Crystal & Space group & System & Functional & Result \\
\hline
Mn2Sb2Te5 & P-3m1 & spins ferromagnetic & HSEsol & magnetic moment 1.11 Bohr magnetons per atom \\
Ta4NbCr3C4 & Pm, #6 & - & DFT (r2SCAN) & V/N 12.4 Å³ per atom \\